YCu2Si2 in I4/mmm, at 16 GPa; AM05; electronic DOS in a window of about ±0.2 eV centered on the Fermi energy: 0.221 states/eV per atom